Within r²SCAN, L21 Co2ZnGe (remark: metallic, and in good metals electrons carry most of the heat) is found to have a ratio of bulk modulus to shear modulus of 2.23, a P-wave velocity V_P of 5.70 km s⁻¹, a shear sound velocity of 3.02 km s⁻¹, an average sound velocity of 3.37 km s⁻¹, a Debye temperature of 445 K and a minimum lattice contribution to the thermal conductivity of 1.3 W m⁻¹ K⁻¹.
KPdPuS3 in Cmcm was studied in r²SCAN, where its electron effective mass along a equals 3.2 mₑ and its electron effective mass along c equals 8.0 mₑ.
CeOI2 in R3m, #160 was studied in HSE06, where its computed smallest valence-to-conduction band separation at the same k-point equals 0.93 eV, its computed energy gap including spin-orbit interaction equals 0.51 eV and its computed minimum direct band gap with spin-orbit coupling equals 0.56 eV.
Zr3Ru4Zn in P4/mmm, #123 was studied in r²SCAN, where its average QTAIM charge of Zr equals 1.55 e, its average QTAIM charge of Ru equals -1.21 e and its average QTAIM charge of Zn equals 0.20 e.
La5CO4 in I4/m was studied in r²SCAN, where its distance between the nearest lanthanum and oxygen atoms equals 2.56 angstrom and its distance between the nearest lanthanum and carbon atoms equals 2.61 angstrom.
Ag3Hf2F14 in P-1, #2 was studied in r²SCAN, where its elastic tensor component C24 equals -5.8 GPa, its elastic tensor component C25 equals -2.2 GPa, its elastic tensor component C26 equals -19.0 GPa, its elastic tensor component C34 equals -13.7 GPa, its elastic tensor component C35 equals -16.0 GPa and its elastic tensor component C36 equals -1.6 GPa.
RbF3 in P212121 was studied in r2SCAN + spin-orbit coupling, where its magnitude of the valence-band spin splitting equals 0.00 meV and its conduction-band spin splitting Δ_c equals 0.00 meV.
Within r²SCAN, VNi12In3 in P4/mmm, #123 is found to have an intraband plasma frequency of 2.47 eV, a square root of the mean-square Fermi velocity of 2.21 ×10⁵ m/s, an interconnect figure of merit ρλ of 21.9 ×10⁻¹⁶ Ω m², an ω_p,min of 1.88 eV, a max. plasma freq. of 2.71 eV and a resistivity–mean free path product along the best axis of 18.5 ×10⁻¹⁶ Ω m².
Within r²SCAN, KGd2CuMo4O16 in C2/c, #15 is found to have an electron effective mass at 6° from the normal to the bc plane of 3.5 mₑ, an electron effective mass m_e* at 6° from c of 5.4 mₑ and an electron effective mass along b of 5.6 mₑ.
CsTaCl2F4 in P4_2/mcm, #132 was studied in r²SCAN, where its main component V_zz of the EFG tensor at F equals 3.86 ×10²¹ V/m² and its asymmetry parameter η of the F EFG tensor equals 0.44.
Na2HgMnI6 in R3 was studied in HSE06, where its computed smallest valence-to-conduction band separation at the same k-point equals 2.61 eV and its computed energy gap including spin-orbit interaction equals 2.39 eV.
Ca2Si8PoO20 in I422 was studied in r²SCAN, where its main component V_zz of the EFG tensor at Po equals 2.32 ×10²¹ V/m² and its asymmetry parameter η of the Po EFG tensor equals 0.00.
Sr10In2N3 in C2/m was studied in r2SCAN+rVV10, where its Sr 4d partial density of states at the Fermi level per eV per Sr atom equals 0.049, its In 5s partial density of states at the Fermi level per eV per In atom equals 0.002, its In 5p partial density of states at the Fermi level per eV per In atom equals 0.19 and its N 2p partial density of states at the Fermi level per eV per N atom equals 0.008.
Within r2SCAN+rVV10, La4Bi2PS in Imma is found to have a volume-normalized absorption cross section of a small nanosphere in water (400–700 nm) of 11 μm²/μm³ and a volume-normalized absorption cross section of a small nanosphere in water (700–1350 nm) of 5.5 μm²/μm³.
Li4PdGeO6 in C2, #5 was studied in HSE06, where its computed band-gap energy equals 3.71 eV.
PdZrF6 in Fm-3m was studied in r²SCAN, where its asymmetry parameter η of the F EFG tensor equals 0.00.
Y3NiPd in C2/m, #12 was studied in r²SCAN, where its bare Drude plasma energy equals 2.45 eV, its smallest principal value of unscreened ħω_p equals 1.98 eV, its lowest plasmon energy equals 11.84 eV, its plasmonic quality factor −ε_1/ε_2 at 633 nm equals 0.20, its α_s (opaque sample) equals 40 % and its visible light transmittance of a 10 nm film equals 28 %.
C10H8O3 in P-1, #2 was studied in r2SCAN+rVV10 shifted to the HSE06 gap, where its refractive index at 589 nm at 35° to the c axis equals 1.53, its n(589 nm) at 45° from the a axis equals 1.98 and its principal refractive index at 589 nm (41° from b) equals 2.09.
Within r2SCAN+rVV10, KCdScBr6 in P-31c, #163 is found to have a computed smallest valence-to-conduction band separation at the same k-point of 3.39 eV.
BaPdZn2 in R-3m, #166 was studied in r²SCAN, where its distance between the nearest palladium and zinc atoms equals 2.59 angstrom and its distance between the nearest barium and zinc atoms equals 3.31 angstrom.
Within r²SCAN, ordered Hf0.5Zr0.5AsSe in Imm2, #44 (remark: metallic, and in good metals electrons carry most of the heat) is found to have a ratio of bulk modulus to shear modulus of 1.46, a P-wave velocity V_P of 4.99 km s⁻¹, a shear sound velocity of 2.99 km s⁻¹, an average sound velocity of 3.30 km s⁻¹, a Debye temperature of 360 K and a minimum lattice contribution to the thermal conductivity of 0.82 W m⁻¹ K⁻¹.
Within r2SCAN+U+rVV10, RbSrVCl6 in P312 is found to have a μ_0M_s of 0.082 T.
Within r2SCAN+rVV10, Sn2S3 in P2_1/m, #11 is found to have an elastic tensor component C44 of 30.7 GPa, an elastic tensor component C55 of 23.3 GPa, an elastic tensor component C66 of 20.1 GPa, an elastic tensor component C15 of 10.0 GPa, an elastic tensor component C25 of 10.4 GPa and an elastic tensor component C35 of 17.9 GPa.
Within r²SCAN, Ca5AgAu4 in P4/mmm is found to have an average QTAIM charge of Ca of 1.38 e, an average QTAIM charge of Ag of -1.18 e and an average QTAIM charge of Au of -1.43 e.